Calculations on rubidium tetrabromoaurate (#14) with HSE06 yield a theoretical energy band gap of 2.6 eV. With SevenNet-l3i5 (machine-learned potential), we obtain for the (100) facet of Ga$_{2}$Ni$_{2}$Sr (#129) (8.4 Å film) a surface energy γ of 0.7 J m-2. Calculations on a 2D form of PtSn$_{2}$S$_{6}$ (#12) (1 layer) with HSE06+D3 yield an E$_{vac}$ − E$_{CBM}$ of 4.5 eV. Calculations on the (001) surface of YNiGe2 (Cmcm) (8.3 Å film) with HSE03 yield a theoretical energy band gap of 0.0 eV.